First-principles data

Within r²SCAN, a (11-20)-oriented Al2CS surface (R3m) (6.9 Å thin film) is found to have a VBM depth below vacuum of 4.99 eV.
a (11-20)-oriented Ca2PI surface (R-3m) (17.2 Å thin film) was studied in r²SCAN+D3(BJ), where its VBM depth below vacuum equals 3.95 eV.
An isolated sheet of platinum disulphide was studied in revPBE, where its VBM depth below vacuum equals 6.27 eV.
An isolated sheet of WMoS3Se (Cm) (layer count 1) was studied in r²SCAN (remark: doubtful), where its VBM depth below vacuum equals 5.62 eV.
A (001) film of ScN (about 9 Å thick, with Al for the outermost Sc) was studied in TPSS, where its VBM depth below vacuum equals 5.36 eV.
A sheet of BiSbBr6 was studied in PBEsol, where its VBM depth below vacuum equals 6.74 eV.
a (110)-oriented ditantalum pentoxide surface (Cmmm) (11.0 Å thin film) was studied in LDA, where its VBM depth below vacuum equals 6.81 eV.
The (110) surface of InN (F-43m) (8.9 Å film) was studied in HSEsol, where its VBM depth below vacuum equals 5.95 eV.
An isolated sheet of rhombohedral dibismuth triselenide (R-3m) (layer count 1) was studied in HSE06, where its VBM depth below vacuum equals 6.37 eV.
Within r²SCAN, a (010)-oriented SnGeSiN4 surface (P21/m) (6.3 Å thin film) is found to have a VBM depth below vacuum of 6.12 eV.
Within r²SCAN, a (0001) film of CaMg2Sb2 (about 8 Å thick) is found to have a VBM depth below vacuum of 4.12 eV.
a (11-20)-oriented AlGaP2 surface (P3m1) (7.8 Å thin film) was studied in HSE06@PBE, where its VBM depth below vacuum equals 6.14 eV.
a (110)-oriented B1 strontium monotelluride surface (9.4 Å thin film) was studied in HSE06@PBE, where its VBM depth below vacuum equals 4.69 eV.
An isolated sheet of WRe2S3Se3 was studied in LDA (remark: doubtful), where its VBM depth below vacuum equals 4.69 eV.
An isolated sheet of BiSbTeSe2 was studied in PW91 (remark: doubtful), where its VBM depth below vacuum equals 5.39 eV.
Within r²SCAN+rVV10, an isolated sheet of GeBiSbTe4 (R3m) (layer count 1) (remark: doubtful) is found to have a VBM depth below vacuum of 5.25 eV.
The (100) surface of Sc3Al2N5 (C2/m) (17.6 Å film) was studied in PBEsol, where its VBM depth below vacuum equals 4.05 eV.
Within LDA, an isolated sheet of Mo2SeS3 (Cm) (layer count 1) (remark: doubtful) is found to have a VBM depth below vacuum of 5.71 eV.
Within PBE, the (11-20) surface of CaCuP (P63/mmc) (8.1 Å film) is found to have a VBM depth below vacuum of 3.67 eV.
Within PBEsol, a (11-20)-oriented scandium orthoaluminate surface (R3m) (8.0 Å thin film) is found to have a VBM depth below vacuum of 6.38 eV.
An isolated sheet of SnSSe (P63mc) (4 ML) was studied in r²SCAN+D3(BJ) (remark: doubtful), where its VBM depth below vacuum equals 6.68 eV.
a (010)-oriented Sb4SeTe5 surface (C2/m) (8.5 Å thin film) was studied in PBE, where its VBM depth below vacuum equals 4.53 eV.
a (11-20)-oriented PbSnSSe surface (R3m) (4.3 Å thin film) was studied in PBE, where its VBM depth below vacuum equals 4.71 eV.
An isolated sheet of CdI2-type hafnium(IV) selenide (3 ML) was studied in HSE06@PBE, where its VBM depth below vacuum equals 5.89 eV.
An isolated sheet of HfZr3S8 (P-3m1) (2 ML) was studied in HSE06@PBE, where its VBM depth below vacuum equals 6.92 eV.
Within HSE03, a (010)-oriented Al4AsSb3 surface (Cm) (4.3 Å thin film) is found to have a VBM depth below vacuum of 5.58 eV.
An isolated sheet of SnPtSe4 was studied in PBE0@PBE, where its VBM depth below vacuum equals 6.32 eV.
Within PBE, a (0001)-oriented boron subphosphide surface (R-3m) (7.9 Å thin film) is found to have a VBM depth below vacuum of 5.52 eV.
Within r²SCAN, an isolated sheet of tungsten(IV) oxide is found to have a VBM depth below vacuum of 6.62 eV.
The (11-20) surface of Ga2NP (P3m1) (7.0 Å film) was studied in PBE, where its VBM depth below vacuum equals 5.32 eV.
An isolated sheet of 3R-MoSSe (3 ML) was studied in PBE+D3(BJ) (remark: doubtful), where its VBM depth below vacuum equals 5.85 eV.
Within HSE06@PBE, the (100) surface of RbLiS (P4/nmm) (10.9 Å film) is found to have a VBM depth below vacuum of 4.62 eV.